Simulation summary

According to DFT (r2SCAN), a phosphorus interstitial (P_i) in Gd3Al5O12 (gadolinium aluminum garnet) (Ia-3d) has a volume that one added P atom takes up of 29.0 Å³ and a change of the cell's net moment with one P atom added of 1 μB.
According to r²SCAN+rVV10, the (041) ZrGeTe4 surface (Cmc2_1) has a surface energy of 0.27 J/m².
According to r²SCAN+U, the (001) surface of CoTi2O5 (Cmcm) has a surface energy of 0.98 J/m².
At the DFT (r2SCAN) level, the (101) Cu2GeTe2S surface (Imm2) shows a surface energy of 0.28 J/m².
At the r²SCANh level, a neutral vacant oxygen site (VO) in Zr3GeO8 (I-42m) (O-rich limit) shows a defect formation energy of 4.48 eV.
At the DFT (r2SCAN) level, the (0001) V5P3N surface (P6_3/mcm) shows a surface energy of 1.48 J/m².
At the r²SCAN+U level, MgSc7Cr8Te8O48 (P-1) (remark: the magnetic order is undecided) shows a net moment of 0.15 μB per atom.
At the DFT (r2SCAN) level, LaPdSb (lanthanum palladium antimonide) (P6_3mc) shows an energy of formation of -1.27 eV per atom.
According to r²SCAN+rVV10, the (12-32) surface of Sr4CoO6 (R-3c) (no spin) (remark: perhaps lowered by a distortion) has a surface energy of 1.21 J/m².
At the DFT (r2SCAN) level, Y4Ti3GeO14 (R-3m) shows a volume of 11.5 Å³ per atom.
According to r²SCAN+U, Sr7Cu16ZnO24 (C2) has a volume of 13.0 Å³ per atom.
At the DFT (r2SCAN) level, RbBaMn4As4 (rubidium barium manganese arsenide) (P4/mmm) shows a largest atomic moment of 3.87 μB, a magnetisation of 0.00 T, a size of the spin polarisation at Fermi level of 0.00 % and a lead of parallel spins over the best other order of -302 meV per magnetic atom.
At the DFT (r2SCAN) level, the (111) surface of Ca2CdS3 (Fdd2) (remark: perhaps lowered by a distortion) shows a surface energy of 0.65 J/m².
According to DFT (r2SCAN), Th5As4Te (C2/m) has a shear modulus of 43 GPa and a Young's modulus of 113 GPa.
According to r²SCAN with the RPA's correction, a neutral vacant platinum site (VPt) in Sr-Pt-Al compound SrPt3Al2 (P6/mmm) has an energy of a vacancy of Pt with the RPA's correction of 2.53 eV.
At the DFT (r2SCAN) level, Ba3Ge2B6O16 (P-1) shows a flatness of the equilibrium shape of 1.209 and a share of the equilibrium shape on its main form of face of 34 %.
At the DFT (r2SCAN) level, Zr2F (zirconium fluoride) (P4_2/mnm) (without spin polarization) shows an energy of formation of -1.21 eV per atom.
According to DFT (r2SCAN), a dilute Si impurity in ScHf6N (scandium hafnium nitride) (C2/c) has a heat of solution of Si of -0.46 eV, a heat of solution of Si at saturation of 1.90 eV and a change of volume by one atom of Si of -11.6 Å³.
According to DFT (r2SCAN), the (100) surface of inverse Heusler Mn2CoSi (F-43m) has a surface energy of 2.02 J/m².
At the DFT (r2SCAN) level, Sr3Hf2O7 (strontium hafnium oxide) (Ccce) shows a density of 6.96 g/cm³, an energy above competing phases of 11 meV/atom and a cohesive energy of 6.69 eV/atom.
According to DFT (r2SCAN), ErNiAs (erbium nickel arsenide) (P6_3/mmc) has an energy of formation of -1.17 eV per atom.
At the G₀W₀@r²SCAN (with r²SCAN's spin-orbit coupling added) level, K3VSe4 (potassium vanadium selenide) (I-42m) shows a calculated least direct gap by G0W0 with spin-orbit coupling of 3.20 eV and a calculated excess of the least direct gap over the band gap by G0W0 with spin-orbit coupling of 0.06 eV.
According to hybrid DFT (HSE06), La8Sc7AlO24 (lanthanum scandium aluminum oxide) (P-1) has a calculated band gap with spin-orbit coupling of 5.90 eV, a density of 5.88 g/cm³ and an energy above competing phases of 14 meV/atom.
According to DFT (r2SCAN), the Y-Cu-Al compound YCu4Al8 (I4/mmm) has a bulk modulus of 114 GPa.